Computed values

1. hexagonal SrMn2Al9 in P6/mmm: BEEF-vdW volume per atom 18 Å3/atom
2. monoclinic C8H8BrNO2 in P21: HSE06+D3(BJ) average electron effective mass 3.90 m_e
3. monoclinic BaSr3Ce2O6 in C2: DFT-PBEsol mean bond length between the Ce site and its 6 nearest neighbours 2.468 Å
4. monoclinic NbMoCr3C2 in Cm: DFT-HSE06 computed band-gap energy 0.0 eV